According to DFT (r2SCAN), an O vacancy with added 2 H near the interface of HfO2 on GaN(0001) (0.8 Å into the amorphous HfO2 from interface 1, the Ga face, (0001), of GaN against HfO2) (remark: one site in one model; includes a wider rearrangement of the stack; a lower structure may be missing; not checked against measurements) has a binding energy (positive if bound) relative to 2 separate atoms of interstitial H 4.6 Å into the amorphous HfO2 (Fermi level at mid-gap of GaN) of -0.23 eV.